Q: What does DFT (r2SCAN) give for a dilute Sn solute in BaMo6S8 (R-3) (remark: it replaces Ba)?
A: The enthalpy of dissolution per solute atom at saturation is 0.68 eV and the solute relaxation volume is -7.6 Å³ per solute atom.

Q: What does DFT (r2SCAN) give for a dilute Te solute in TaNiB2 (Pnma) (remark: it replaces Ta)?
A: The enthalpy of dissolution per solute atom at saturation is 5.83 eV and the solute relaxation volume is 7.2 Å³ per solute atom.

Task: estimate the DFT (r2SCAN) result for a single aluminum impurity atom in fluorite-type cobalt disilicide (Fm3̄m) (remark: it replaces Si).
Answer: enthalpy of dissolution per solute atom at saturation 0.30 eV and solute relaxation volume 3.1 Å³ per solute atom

Q: What does DFT (r2SCAN) give for a single phosphorus impurity atom in tetragonal Nb₃Si (I4̄) (remark: it replaces Si)?
A: The enthalpy of dissolution per solute atom at saturation is -0.13 eV and the solute relaxation volume is -2.0 Å³ per solute atom.

Task: estimate the r2SCAN+rVV10 result for a single zirconium impurity atom in orthorhombic hafnium pentatelluride (Cmcm) (remark: it replaces Hf).
Answer: enthalpy of dissolution per solute atom at saturation 0.01 eV and solute relaxation volume 0.8 Å³ per solute atom

Q: What does DFT (r2SCAN) give for a dilute Al solute in TiTaN2 (P4/mmm) (remark: it replaces Ta)?
A: The enthalpy of dissolution per solute atom at saturation is 0.13 eV and the solute relaxation volume is -4.6 Å³ per solute atom.

Q: What does DFT (r2SCAN) give for a single copper impurity atom in cubic Ti₄ON₃ (Pm3̄m) (remark: it replaces Ti)?
A: The enthalpy of dissolution per solute atom at saturation is 2.65 eV and the solute relaxation volume is 0.3 Å³ per solute atom.

Task: estimate the DFT (r2SCAN) result for a single aluminum impurity atom in cubic Sc₃GaN (Pm3̄m) (remark: it replaces Ga).
Answer: enthalpy of dissolution per solute atom at saturation 0.01 eV and solute relaxation volume 2.0 Å³ per solute atom